{"compound": "hexagonal As2BaHf", "space_group": "P6_3/mmc", "system": "(11-20) face, 10.0 Å thick film", "method": "LDA", "remark": "doubtful: it includes the strain energy of another functional's geometry", "surface energy [J/m2]": 1.0}
{"compound": "monoclinic Mo3PtSSe3Te4", "space_group": "Cm", "method": "PET-MAD-S 1.6 (machine-learned potential)", "transverse speed of sound in a polycrystal [km/s]": 2.032, "elastic Debye temperature [K]": 237.0}
{"compound": "cubic Bi2Ni", "space_group": "Pa-3", "system": "(110) face, 4.6 Å thick film", "method": "LDA", "work function [eV]": 4.4}
{"compound": "tetragonal AgAu3Rh2Zn6", "space_group": "I4mm", "method": "PBEsol", "formation energy [eV/atom]": -0.3}
{"compound": "cubic AlMgScY", "space_group": "F-43m", "system": "(110) face, 5.0 Å thick film", "method": "LDA", "density of states within about 0.2 eV of the Fermi level [states/eV per atom]": 1.785}
{"compound": "K2NiF4-type Ba2O4Zr", "system": "(100) face, 6.3 Å thick film", "method": "r2SCAN+D3(BJ)-ATM", "electron affinity [eV]": 1.0}
{"compound": "Hf6CN", "space_group": "P-31c", "method": "r2SCAN", "lattice constant a [Å]": 5.606, "lattice constant c [Å]": 10.43}
{"compound": "B1 scandium monoselenide", "system": "Re_Sc defect, on 1 of 16 sublattice sites", "method": "HSE06", "density of states within about 0.4 eV of the Fermi level [states/eV per atom]": 0.419}
{"compound": "cubic AuSn", "space_group": "Pm-3m", "system": "(110) face, 14.8 Å thick film", "method": "PBEsol", "surface energy [J/m2]": 0.5}
{"compound": "monoclinic SSeTeY2", "space_group": "Cm", "method": "r2SCAN+D3(BJ)", "density [g/cm³]": 4.713, "mean distance to the nearest neighbour [Å]": 2.780, "lattice constant a [Å]": 7.225, "lattice constant b [Å]": 12.51, "lattice constant c [Å]": 10.04, "β of the conventional cell [°]": 104.0}
{"compound": "tetragonal Ag2BBaSe4", "space_group": "I-42m", "system": "(100) face, 17.0 Å thick film", "method": "LDA", "work function [eV]": 5.3}
{"compound": "orthorhombic SbSe4Sn2", "space_group": "Fdd2", "method": "r2SCAN", "volume [Å³/atom]": 29}
{"compound": "trigonal Ca2O3Sr", "space_group": "P-3m1", "system": "(10-10) face, 12.0 Å thick film", "method": "HLE17", "calculated band gap [eV]": 1.2}
{"compound": "MgCd2SnO4", "space_group": "Amm2", "method": "r2SCAN+D3(BJ)", "lattice constant a [Å]": 3.710, "lattice constant b [Å]": 6.885, "lattice constant c [Å]": 9.254}
{"compound": "tetragonal SbSiV", "space_group": "P4/nmm", "system": "Zr_V defect, on 1 of 8 sublattice sites", "method": "r2SCAN", "lattice constant a [Å]": 3.570, "lattice constant c [Å]": 7.942, "mean distance from the doped site to its 9 nearest neighbours [Å]": 2.793, "change in volume per atom [%]": 3.350}
{"compound": "monoclinic GaIn2N8Sc5", "space_group": "Cm", "system": "In_Sc (q = 0) defect (site 3 of 5), 32-atom supercell", "method": "HSE06", "calculated widest gap near the Fermi level [eV]": 2.637, "calculated gap between filled and empty levels [eV]": 2.637}
{"compound": "rhombohedral SmTe2Tl", "space_group": "R-3m", "method": "HSE06", "largest spin moment on one atom [μB]": 5.059}
{"compound": "tetragonal Ni2Ti3W", "space_group": "P4/mmm", "system": "(110) face, 8.7 Å thick film", "method": "SOGGA", "density of states within about 0.2 eV of the Fermi level [states/eV per atom]": 1.392}
{"compound": "Sc2InN3", "space_group": "P4/nmm", "system": "(100) surface, 4.8 Å film", "method": "r2SCAN", "remark": "doubtful", "work function [eV]": 3.9}
{"compound": "Ru2Ta3W", "system": "slab cut parallel to the (101) plane, approx. thickness: 9 Å, orientation: {310} (parent cubic basis)", "method": "optB88-vdW", "work function [eV]": 4.6}
{"compound": "tetragonal Ca2NSrZn", "space_group": "P4/mmm", "system": "Va_Zn (q = 0) defect, 30-atom host supercell, chemical potentials taken from the elemental phases", "method": "PBEsol", "formation energy [eV]": 0.4}
{"compound": "CaC2-type barium peroxide", "system": "Sc_Ba defect, x_Sc = 12.5%", "method": "rVV10", "remark": "doubtful", "calculated widest gap near the Fermi level [eV]": 1.865}
{"compound": "orthorhombic GeRhSc", "space_group": "Pnma", "system": "(010) face, 8.2 Å thick film", "method": "HSE06", "work function [eV]": 4.0}
{"compound": "tetragonal AlCu2InTe4", "space_group": "I-42m", "system": "(100) face, 12.2 Å thick film", "method": "WC", "electron affinity [eV]": 3.7}
{"compound": "monoclinic AlFr2Sb2", "space_group": "C2/c", "method": "r2SCAN", "density of states within about 0.4 eV of the Fermi level [states/eV per atom]": 0.785}
{"compound": "RhCu5", "space_group": "Cmmm", "method": "r2SCAN", "calculated band gap [eV]": 0.0}
{"compound": "monoclinic AlGaIn10P12", "space_group": "Cm", "method": "PET-OMat-S (machine-learned potential)", "formation energy [eV/atom]": -0.3}
{"compound": "trigonal Se5SnTe5Zr4", "space_group": "P3m1", "system": "Va_Se (q = 0) defect (site 2 of 5), 45-atom host supercell, chemical potentials taken from the elemental phases", "method": "rVV10", "formation energy [eV]": 3.0}
{"compound": "trigonal Co2CuTi3", "space_group": "P-3m1", "system": "(10-10) face, 14.5 Å thick film", "method": "r2SCAN", "remark": "doubtful", "magnetic moment [μB/atom]": 0.1}
{"compound": "tetragonal AgRh2Zn3", "space_group": "P4/mmm", "method": "HSE06", "density of states within about 0.4 eV of the Fermi level [states/eV per atom]": 0.204}
{"compound": "monoclinic N6RuTi3Zr2", "space_group": "C2/m", "system": "(010) face, 9.2 Å thick film", "method": "vdW-DF-C09", "work function [eV]": 2.9}
{"compound": "orthorhombic NbRu2Ta3W2", "space_group": "Pmm2", "system": "Ru_W (q = 0) defect, 32-atom host supercell, chemical potentials taken from the elemental phases", "method": "r2SCAN", "formation energy [eV]": -0.4}